Simulation summary

Calculations on the (121) face of orthorhombic LuFeO3 [Pnma] with PET-MAD, on structures that it relaxed and DFT didn't (remark: on (121), next to Fe and O) yield a barrier to splitting adsorbed H2 by a learned potential, which relaxed the structures of 0.22 eV, a transition-state energy for splitting H2 by a learned potential, which relaxed the structures of -0.12 eV and an energy of H2's fragments side by side by a learned potential, which relaxed the structures of -0.94 eV.